Calculated properties

Formula	Symmetry	Case	Method	Average lateral strain [%]
In₂NP	P3m1	+1.6% [11̄00] uniaxial strain	DFT (PBEsol)	-0.519
LaH2F	P6/mmm	+1% uniaxial strain along [11-20]	DFT (PBEsol)	-0.154